We ran r2SCAN+rVV10 with HSE06 band edges on Pnnm CaCl2(010) on I-43d Bi4Si3O12(110) and found that its valence band discontinuity ΔE_v (positive if higher in CaCl2) is -0.263 eV and its conduction band discontinuity ΔE_c (positive if higher in CaCl2) is 1.95 eV.
When R-3m RbTmS2(10-14)/Cmm2 V2MoO8(010) is calculated with r2SCAN+rVV10, the work of separation W_sep is 1.04 J/m², the shortest distance across the interface is 2.31 angstrom and the interface dipole (ID) is -1.88 eV.